DFT results

Within DFT (r2SCAN), a Ga atom (bonded to 4 O; to 5 O without the defect; 3.72 Å from the defect) at interstitial H (charge +1; as a hydroxyl; nearest metals Zn at 2.5 Å, Zn at 2.5 Å, Zn at 2.5 Å, Ga at 3.2 Å and Ga at 3.2 Å) in amorphous indium gallium zinc oxide with an atomic ratio of In:Ga:Zn = 1:2:1 (remark: such values missed their lab check; a learned potential made the glass) is found to have a ⁷¹Ga quadrupole coupling C_Q (eQV_zz/h) of 25.6 MHz and a η (EFG) of 0.57.

Within r2SCAN+rVV10//rev-vdW-DF2, a (131)-oriented ScSi surface [Cmcm, #63] (outer planes as cut: Si2/Sc/Sc/Si2 at depths of 0.0/0.4/1.7/2.1 Å, axes: 4.0 × 9.9 × 3.7 Å) (remark: not checked against measurements) is found to have a surface energy (at mid-range chemical potentials) of 2.06 J/m².